LDA run on Zn2SeO (space group P-4m2) (remark: doubtful: the cell and its end members may not have kept one structure) finished: formation energy referenced to the F4̄3m phases of ZnSe and ZnO = 168.0 meV/atom